With HSE06 on r2SCAN geometries, we obtain for a Zn atom (bonded to 3 O and 1 H; to 4 O without the defect; 1.83 Å from the defect) at an O vacancy holding one H (charge +1; as H on metal; the missing O was bonded to 1 Ga and 3 Zn; nearest metals Zn at 1.9 Å, Zn at 1.9 Å, Ga at 2.0 Å, Zn at 2.4 Å and Zn at 3.7 Å) in amorphous Ga-Zn-O with Ga:Zn = 1:1 (remark: such values missed their lab check; a learned potential made the glass) a QCC C_Q for Zn-67 of 25.0 MHz. Calculations on a Zn atom (bonded to 5 O at 2.01 to 2.23 Å) in amorphous oxide with a metal composition of In:Ga:Zn = 5:1:6 (quenched sample no. 5, free of defects) with r2SCAN with semicore states (remark: such values missed their lab check; a learned potential made the glass) yield a QCC C_Q for Zn-67 of 14.5 MHz. With r2SCAN, we obtain for a Zn atom (bonded to 5 O; 2.73 Å from the defect) at an O vacancy with one H 2.2 Å away (charge -1; as H on metal; the missing O was bonded to 1 In and 3 Zn; the metals nearest to the vacant site are Zn at 1.6 Å, In at 1.9 Å, Zn at 2.1 Å, Zn at 2.2 Å and Zn at 3.2 Å) in amorphous In-Zn-O with In:Zn = 1:3 (remark: such values missed their lab check; a learned potential made the glass; the structure isn't a minimum in HSE06; it may ionize in a larger cell; metals trap two of the electrons, and in HSE06 such forms are almost never as stable as charge +1) a QCC C_Q for Zn-67 of 12.1 MHz and an asymmetry parameter of the nuclear quadrupole interaction of 0.58. Calculations on a Zn atom (bonded to 5 O; 3.77 Å from the defect) at interstitial H (charge -1; as H on metal; nearest metals Zn at 1.6 Å, Zn at 1.7 Å, Zn at 2.0 Å, Zn at 2.7 Å and Zn at 3.4 Å) in amorphous Ga-Zn-O with Ga:Zn = 1:2 with r2SCAN (remark: such values missed their lab check; a learned potential made the glass; usually not the lowest form at this charge) yield a QCC C_Q for Zn-67 of 7.5 MHz and an asymmetry parameter of the nuclear quadrupole interaction of 0.59. With HSE06 on r2SCAN geometries, we obtain for a Zn atom (bonded to 4 O; 3.10 Å from the defect) at an O vacancy holding one H (charge +1; as H on metal; the missing O was bonded to 3 In; nearest metals In at 2.1 Å, In at 2.2 Å, In at 2.5 Å, Zn at 3.1 Å and Zn at 3.1 Å) in amorphous In-Zn-O with In:Zn = 2:1 (remark: such values missed their lab check; a learned potential made the glass; the sign means little, as η is near 1) a QCC C_Q for Zn-67 of -19.6 MHz. With LAK on r2SCAN geometries, we obtain for a Zn atom (bonded to 5 O; 3.12 Å from the defect) at an O vacancy (charge 0; the missing O was bonded to 4 Zn; nearest metals Zn at 1.6 Å, Zn at 1.7 Å, Zn at 1.9 Å, Zn at 2.4 Å and Zn at 3.1 Å) in amorphous Ga-Zn-O with Ga:Zn = 1:5 (remark: such values missed their lab check; a learned potential made the glass) a QCC C_Q for Zn-67 of -15.0 MHz. With LAK on r2SCAN geometries, we obtain for a Zn atom (bonded to 4 O; 3.67 Å from the defect) at interstitial H (charge +1; as a hydroxyl; nearest metals Zn at 2.5 Å, Zn at 2.5 Å, In at 2.6 Å, In at 2.7 Å and In at 2.8 Å) in amorphous oxide with a metal composition of In:Ga:Zn = 1:3:2 (remark: such values missed their lab check; a learned potential made the glass) a QCC C_Q for Zn-67 of 23.7 MHz. Calculations on a Zn atom (bonded to 4 O; to 5 O without the defect; 3.06 Å from the defect) at an O vacancy (charge 0; the missing O was bonded to 2 In and 2 Zn; nearest metals In at 1.3 Å, Zn at 2.1 Å, In at 2.4 Å, Zn at 3.1 Å and Zn at 3.1 Å) in amorphous In-Ga-Zn oxide (In:Ga:Zn = 2:1:3) with HSE06 on r2SCAN geometries (remark: such values missed their lab check; a learned potential made the glass) yield a QCC C_Q for Zn-67 of -16.1 MHz. Calculations on a Zn atom (bonded to 4 O; 3.90 Å from the defect) at an O vacancy holding one H (charge +1; as H on metal; the missing O was bonded to 4 In; nearest metals In at 2.0 Å, In at 2.0 Å, In at 2.3 Å, In at 3.6 Å and In at 3.6 Å) in amorphous In-Ga-Zn oxide (In:Ga:Zn = 5:1:3) with LAK on r2SCAN geometries (remark: such values missed their lab check; a learned potential made the glass) yield a QCC C_Q for Zn-67 of 14.5 MHz. With HSE06 on r2SCAN geometries, we obtain for a Zn atom (bonded to 4 O; 2.63 Å from the defect) at an O vacancy holding two H (charge +2; as one H on metal and a hydroxyl; the missing O was bonded to 3 Ga and 1 Zn; nearest metals Ga at 1.8 Å, Ga at 2.0 Å, Ga at 2.4 Å, Zn at 2.7 Å and Ga at 3.5 Å) in amorphous oxide with a metal composition of In:Ga:Zn = 1:4:1 (remark: such values missed their lab check; a learned potential made the glass) a QCC C_Q for Zn-67 of -24.0 MHz. Calculations on a Zn atom (bonded to 4 O; 3.44 Å from the defect) at interstitial H (charge +1; as a hydroxyl; nearest metals Ga at 2.4 Å, Zn at 2.6 Å, Ga at 2.7 Å, Ga at 3.3 Å and In at 3.4 Å) in amorphous In-Ga-Zn oxide (In:Ga:Zn = 1:2:1) with HSE06 on r2SCAN geometries (remark: such values missed their lab check; a learned potential made the glass) yield a QCC C_Q for Zn-67 of 44.3 MHz. With HSE06 on r2SCAN geometries, we obtain for a Zn atom (neighbours O at 1.98, 2.00 and 2.00 Å; H at 1.65 Å; nearest metal In at 2.94 Å; 1.65 Å from the defect) at interstitial H (charge -1; as H on metal; nearest metals Zn at 1.7 Å, Ga at 2.0 Å, Zn at 2.0 Å, Ga at 3.1 Å and Zn at 3.2 Å) in amorphous oxide with a metal composition of In:Ga:Zn = 2:1:2 (remark: such values missed their lab check; a learned potential made the glass; usually not the lowest form at this charge) a QCC C_Q for Zn-67 of -15.6 MHz and an asymmetry parameter of the nuclear quadrupole interaction of 0.64.